2H-WS2, S_W center by DD-RSH-CAM -> acceptor level (0/-) above E_v 0.99 eV, acceptor level (0/-) below E_c 0.72 eV
distorted inverse spinel LiCuVO4, (001) face, top layer a half layer of Li, then 2 O, from the bulk band edges by DFT-r2SCAN -> electron affinity χ 5.46 eV
CrCoSi (space group Pnma, no. 62), (001) face, top layer Cr, then Si by DFT-r2SCAN -> local magnetic moment of the topmost Cr atoms 3.38 Bohr magnetons, local magnetic moment of the topmost Co atoms 1.09 Bohr magnetons
La2SiO5 (space group P21/c), La and Si on each other's sites, charge: 0 by DFT-r2SCAN (remark: ends as another defect, in which an exchanged atom lies far from the site that it was given) -> formation energy of a pair of neighbouring anti-site defects 4.80 eV
chalcopyrite-type ZnGeP2, neutral V_Ge center, Ge-rich by DFT-r2SCAN (remark: ends as P on Ge's site beside a vacancy of P) -> formation enthalpy 2.16 eV
SrGaTaO5 (space group C2/c, no. 15), V_O center, site 8f at 0.2 0.44 0.91 by DFT-HSE06 (remark: further charges may be stable) -> transition level (2+/0) above E_v 3.42 eV, transition level (2+/0) below E_c 1.80 eV
BaNi2 (space group P21/m) by r²SCAN+rVV10 -> calculated single-layer band gap 0.00 eV
Y(BH4)3 (space group Fm-3c), self-trapped electron by DFT-r2SCAN (remark: no self-trapped carrier was found) -> self-trapping energy 0.00 eV
Sr(OH)2 (space group Pnma, no. 62), La_Sr center by r²SCAN with HSE06 band edges (remark: further charges may be stable) -> unpaired-spin count for q = +1 0.00, unpaired-spin count for q = 0 1
Ni3Si2O5(OH)4 (space group P31m, no. 157) by r²SCAN+U+rVV10 -> magnetization 0.40 T
antifluorite Na2S (space group Fm-3m, no. 225), Ni_Na center by r²SCAN with HSE06 band edges -> double donor level (2+/+) above E_v 0.17 eV, double donor level (2+/+) below E_c 3.36 eV, donor level (+/0) above E_v 1.84 eV, donor level (+/0) below E_c 1.69 eV, acceptor level (0/-) above E_v 3.40 eV, acceptor level (0/-) below E_c 0.13 eV
inverse spinel Zn2SnO4 (space group Imma, no. 74), Dy_Zn center, site 4e at 0 0.25 0.64 by DFT-HSE06 (remark: further charges may be stable; 4f levels left out) -> donor level (+/0) above E_v 2.79 eV, donor level (+/0) below E_c 0.03 eV